Simulation summary

We ran ωB97X-D3(BJ) on gaseous MoCl4(NEtMe)⁻ (triplet, anion of: tetrachloro(ethylmethylamido)molybdenum) and found that its E_ZPE is 3.163 eV.
We ran hybrid DFT (HSE06) on interstitial O₂ in low-density a-InGaZnO₄ (4.75 g/cm³) (relative to O₂ gas with EF at the conduction band minimum, for a void-adjacent site whose q = 0 configuration is triplet O₂ with neither O metal-bound) (remark: a learned potential made the glass; not checked against measurements, and a related check on crystals missed; without dispersion; one site in one model) and found that its formation energy at charge 0 is -0.01 eV and its formation energy at charge -1 is -0.65 eV.